First-principles data

At the vdW-DF-cx level, ScAlN2 (R-3m) (ε_biax = -1% in the (11-20) plane) shows a volume per atom of 9.7 Å³/atom.

According to DFT-PBEsol, Cs2HgBr4 (P21) has a crystal density of 4.694 g cm⁻³, an average nearest-neighbor distance ⟨d_NN⟩ of 2.892 angstrom, a unit-cell edge length a of 7.459 angstrom, a cell length b of 7.724 angstrom, a cell parameter along the c axis of 10.29 angstrom and a β (conventional cell) of 110.2 deg.

At the DFT-PBEsol level, Co3TlN (Pm-3m) shows a near-Fermi-level density of states (DOS, window half-width ≈ 0.2 eV) of 0.705 states/eV per atom, a spin polarisation in the vicinity of the Fermi level of -40.74 % and a highest spin magnetic moment among all atomic sites of 0.963 μ_B.

According to DFT-PBE, PtNiAlAs (Pmn21) (-0.75% biaxial strain in the (001) plane) has a near-Fermi-level density of states (DOS, window half-width ≈ 0.2 eV) of 0.317 states/eV per atom, an elastic strain energy of 0.884 meV/atom and an average in-plane normal stress (+ tensile, − compressive) of -1.300 GPa.